When Al(Me-amd)Cl adsorbed on Al/Cu-terminated η2-CuAl(001) (axes b < c < a) (Me-amd: N,N'-dimethylacetamidinate) is calculated with rev-vdW-DF2, the net Bader charge on the adsorbate is -1.05 e, the work function change on adsorption (one adsorbate per 1.23 nm²) is 0.03 eV and the highest harmonic wavenumber of the adsorbate is 3012 cm-1.
When a surface Hf atom (bonded to 5 O and N, and to F of the adsorbate; 1.2 Å below the adsorbate-free surface's top heavy atom; one of 2 alike) beside reacted MoF6 (split into F5Mo (on O) and F (on Hf)) on aminated monoclinic HfO2(001), with 3.8 bridging NH2 and 3.8 bridging OH per nm² (coverage 0.95 per nm²) is calculated with PBEsol ΔSCF on r²SCAN+rVV10 geometries (remark: its lab check passed, but had no case like this; the surface is metastable, as it has a lower form; its calibration, in a metal, may not carry over; other products may be lower; less sure for a transition metal in a compound), the core-level Hf 4f7/2 binding energy (from the vacuum level of the adsorbate-free surface, calibrated to one measured line) is 20.27 eV.
When a C atom (bonded to 1 N at 1.54 Å and 3 Si at 1.92 to 2.08 Å; bonded to the added N; 1.3 Å into the 4H-SiC from the interface at the Si face (0001) of 4H-SiC) at a Si dangling bond (backed by three C) with N in place of the Si (charge +1; spin moment 1 μB; 1.2 Å into the 4H-SiC from the interface at the Si face (0001) of 4H-SiC) in a stack of SiO₂/4H-SiC (polar faces) is calculated with hybrid DFT (HSE06) (remark: one small model of the interface), the intrinsic-atomic-orbital (IAO) charge of C (ground state) is -0.61 e.
We ran hybrid DFT (HSE06) on Cd on Ga's site next to Fe on Ga's site in wurtzite GaN in P63mc (charge 0, spin 2, about C1 symmetry, nucleus: N with 3 Ga at 1.95 to 1.97 Å and 1 Fe at 1.96 Å, 1.96 Å from the atom with the most spin) and found that its isotropic ¹⁴N hyperfine coupling a is 7.05 MHz, its axial ¹⁴N hyperfine coupling b (A∥ = a + 2b) is 1.40 MHz, its quadrupole coupling eQVzz/h of ¹⁴N is -0.70 MHz, its field-gradient asymmetry η is 0.43, its net spin on the atom (in its Voronoi cell) is 0.165 electrons and its net s spin on the atom (in its PAW sphere) is 0.011 electrons.
When [Pd(CH₂N₅)(OH)(H₂O)₂] in water (square planar, singlet, ligand bound by 1 ring N; ligand, in any protonation state: 5-aminotetrazolate) is calculated with B3LYP-D4/C-PCM with no outer waters, the bond length from Pd to the ligand's ring N is 1.992 Å, the bond length from Pd to hydroxide is 1.979 Å, the shortest bond length from Pd to water is 2.100 Å and the longest bond length from Pd to water is 2.107 Å.
When a near-interface V_Ga at HfO₂/GaN(0001) (3.5-Å depth in GaN relative to interface 1, (0001) (Ga-polar) GaN face adjoining HfO₂, bonded to 4 N atoms) is calculated with hybrid DFT (HSE06) (remark: one site in one model), the net spin moment (charge state -1) is 2 μB, the shortest distance across the vacancy, N-N (charge state -1) is 3.43 Å and the largest Hirshfeld spin of one atom, on N (charge state -1) is 0.74 μB.
When a (001) superlattice of perovskite BaTiO3 and BaZrO3 (2 and 2 cation planes in turn, stress-free, space group Pnc2, pseudocubic axes a ≤ b) is calculated with DFT-PBEsol (remark: the same calculation in PBEsol on the r2SCAN+rVV10 structure missed its lab check), the optical permittivity along a is 5.13, the optical permittivity along b is 5.13 and the optical permittivity along c is 5.41.
When monoclinic ZrO₂:S (P21/c, S on 1.56% of anion sites) (Zr₃₂O₆₃S periodic cell, no epitaxial constraint, relaxed lattice) is calculated with DFT (LDA) (remark: not checked against measurements), the calculated band gap (counting any defect levels) is 2.9 eV.
When the etch step F2(g) → F (on a further Si and a further Si) + F (on the site's neighbour Si), with the surface's Si-Si parted (the first reaction of F2 near the Si-Si back bond of (*Si)2(*SiH)SiH; biaxially strained by -2%) on (2×1) Si(100) with one hydrogen atom chemisorbed on each atom of the surface dimers (1.14 nm² supercell) is calculated with r²SCAN+rVV10, the zero-point correction to the reaction energy (from the separated reactants to the product) is 0.04 eV.
When the (La_Al–Hf_Al) defect complex in sapphire (aluminum oxide) (charge 0, spin 1/2, about C3 symmetry, nucleus: Hf with 6 O at 2.06 to 2.11 Å, part of the defect and with the most spin) is calculated with hybrid DFT (HSE06), the net spin on the atom (in its Voronoi cell) is 0.534 electrons, the net s spin on the atom (in its PAW sphere) is 0.005 electrons, the net p spin on the atom (in its PAW sphere) is 0.003 electrons and the net d spin on the atom (in its PAW sphere) is 0.504 electrons.
We ran transition-state theory with Eckart tunneling on r²SCAN-D4//ωB97X-D3(BJ) on the protolytic cleavage of a ligand from HfF₄ by CH₃CH(CH₃)OH yielding Hf(CH₃CH(CH₃)O)F₃ and HF in the gas phase (remark: the same calculation in ωB97M-V missed its lab check on rates; overstated, as the saddle lies below the reactants) and found that its log10 of the rate constant in cm³ molecule⁻¹ s⁻¹ (100 °C, high-pressure limit) is -14.2, its log10 of the rate constant in cm³ molecule⁻¹ s⁻¹ (200 °C, high-pressure limit) is -13.6, its log10 of the rate constant in cm³ molecule⁻¹ s⁻¹ (300 °C, high-pressure limit) is -13.7 and its log10 of the rate constant in cm³ molecule⁻¹ s⁻¹ (400 °C, high-pressure limit) is -13.9.
When a neutral Sb atom on Si's site in Br-covered Si(001)-2×1 (2.36 nm² cell) is calculated with r²SCAN+rVV10, the mean length of the Sb atom's bonds to the host (in the top atomic layer) is 2.65 Å, the mean length of the Sb atom's bonds to the host (in the second atomic layer) is 2.59 Å, the mean length of the Sb atom's bonds to the host (in the third atomic layer (between the dimer rows)) is 2.58 Å, the mean length of the Sb atom's bonds to the host (in the third atomic layer (under a dimer row)) is 2.56 Å, the mean length of the Sb atom's bonds to the host (in the fourth atomic layer (between the dimer rows)) is 2.58 Å and the mean length of the Sb atom's bonds to the host (in the fourth atomic layer (under a dimer row)) is 2.54 Å.